BaSrScO3Cl in P-421m, (001) surface by r2SCAN -> surface energy 0.14 J/m²
Mg4CdS5 in I-4, (120) surface by r²SCAN+rVV10 -> surface energy 0.73 J/m²
NbGaBa2O6 in P-3m1, (10-11) face by r2SCAN -> surface energy 1.06 J/m²
Ca2RbCl5 in C2/m, (001) face, another cut of the same face by r²SCAN+rVV10 -> surface energy 0.20 J/m²
Ti3HfN4 in Cmmm, (010) face by r2SCAN -> surface energy 1.53 J/m²
In2AsP in I-42d, (211) face by r²SCAN+rVV10 -> surface energy 0.89 J/m²
LiCaN in Pnma, (011) surface by r2SCAN -> surface energy 0.77 J/m²
Ta3AcO9 in Pnma, (100) face by r2SCAN -> surface energy 1.21 J/m²
La3SiTe2 in C2/c, (10-1) face by r²SCAN+rVV10 -> surface energy 0.69 J/m²
TiNb15Co16Ge12Si4 in R3m, (11-20) surface, no spin by r2SCAN -> surface energy 2.59 J/m²
Si3O6S in P2_1, (100) face by r2SCAN -> surface energy 1.10 J/m²
La3O4 in R-3m, (01-12) face by r2SCAN -> surface energy 0.72 J/m²
FeLiO2 in Cmc2_1, (001) face by r2SCAN (remark: may be polar) -> surface energy 0.91 J/m²
Hf2CN in P6_3/mmc, (10-10) face by r2SCAN -> surface energy 2.18 J/m²
Al5LiS8 in F-43m, (100) face by r²SCAN+rVV10 -> surface energy 0.55 J/m²
PdRuSbTe3 in P21, (010) surface by r²SCAN+rVV10 -> surface energy 0.82 J/m²